First-principles data

Calculations on monoclinic BaSn₂AsN (C2/m) with DFT (r2SCAN) yield a cell volume per atom of 28 Å^3/atom.
With r2SCAN+rVV10, we obtain for tetragonal Ti₂AuZnSb₃ (P4/mbm) a cell volume per atom of 20 Å^3/atom.